DFT results

| formula | theory | work of separation [J/m²] | shortest distance across [Å] | interface dipole [eV] |
|---|---|---|---|---|
| film of R-3m Al4C3(0001) on Aem2 Bi2TeO5(100) | r2SCAN+rVV10 | 0.87 | 1.96 | 0.49 |